[HSE06] MgAc2O4 (space group I4/mmm), (100) surface, 7.9 Å film: CBM depth below vacuum = 1.27 eV
[PBEsol] orthorhombic Fr2Se3(110) slab (space group Cmc2_1), thickness t = 19.5 Å: CBM depth below vacuum = 2.89 eV
[optB88-vdW] monoclinic CuScSrTe3(010) slab (space group P2_1/m), thickness t = 10.5 Å: CBM depth below vacuum = 3.95 eV
[r²SCAN+rVV10] tetragonal AlIn2AsSb2(100) slab (space group I-4m2), thickness t = 8.8 Å: CBM depth below vacuum = 3.91 eV
[HSE12s+SOC] orthorhombic Ag2GeTe3(100) slab (space group Imm2), thickness t = 8.9 Å (remark: doubtful: this k-mesh is coarse for a metal): CBM depth below vacuum = 4.39 eV
[LDA] trigonal CoIrSrO6(11-20) slab (space group P312), thickness t = 5.1 Å: CBM depth below vacuum = 5.72 eV
[r²SCAN+rVV10] tetragonal AlFeLa2O6(100) slab (space group I4/m), thickness t = 10.8 Å (remark: not the ground state): CBM depth below vacuum = 4.04 eV
[HSE06] monoclinic AlGa2ScO6(001) slab (space group C2/c), thickness t = 5.2 Å: CBM depth below vacuum = 3.69 eV